{"formula": "a-InGaZnO₄ (low density, 5.24 g/cc)", "case": "O atom (bonded to 1 In, 1 Ga and 1 Zn; to 1 In, 1 Ga and 2 Zn without the defect; 2.56 Å from the defect) at an O vacancy holding two H (charge +2; as one H on metal and a hydroxyl; the missing O was bonded to 2 Ga and 2 Zn; nearest metals Ga at 1.8 Å, Ga at 1.9 Å, Zn at 2.6 Å, Zn at 3.4 Å and Zn at 3.6 Å)", "xc": "r2SCAN", "remark": "such values missed their lab check; a learned potential made the glass; includes a lasting rearrangement of the glass", "C_Q (e²qQ/h) of ¹⁷O [MHz]": 3.46, "asymmetry parameter η of the electric field gradient tensor": 0.62}